(1 0 0) Cu3Ti-type Cu<sub>3</sub>Sn surface, 8.5 Å film by DFT-PBEsol => near-Fermi-level density of states (DOS, window half-width ≈ 0.2 eV) 0.311 states/eV per atom
AuCuSn<sub>2</sub>, (10-10) slab, about 8 Å thick, with Sb for the outermost Sn by PBE+D3 => near-Fermi-level density of states (DOS, window half-width ≈ 0.2 eV) 0.445 states/eV per atom
(1 0 0) TiPtSi<sub>2</sub> surface (Pmn2<sub>1</sub>), 8.0 Å film by DFT (LDA) => near-Fermi-level density of states (DOS, window half-width ≈ 0.2 eV) 0.483 states/eV per atom
(0 0 1) TiW<sub>4</sub> surface (C2/m), 8.2 Å film by DFT-PBEsol => near-Fermi-level density of states (DOS, window half-width ≈ 0.2 eV) 0.943 states/eV per atom
(1 0 0) Co<sub>6</sub>Pd surface (C2/m), 8.4 Å film by DFT-PBE => near-Fermi-level density of states (DOS, window half-width ≈ 0.2 eV) 1.069 states/eV per atom, spin polarization around the Fermi energy -72.29 %, largest atomic spin magnetic moment 1.956 μB
TiSb<sub>2</sub>, (101) slab, about 11 Å thick by DFT (LDA) => near-Fermi-level density of states (DOS, window half-width ≈ 0.2 eV) 0.644 states/eV per atom
PtCoO<sub>2</sub> delafossite by DFT-r2SCAN (remark: doubtful) => near-Fermi-level density of states (DOS, window half-width ≈ 0.2 eV) 0.123 states/eV per atom
Sr2Pt2Cd (Immm), (100) surface, 9.1 Å film by DFT-PBE => near-Fermi-level density of states (DOS, window half-width ≈ 0.2 eV) 0.466 states/eV per atom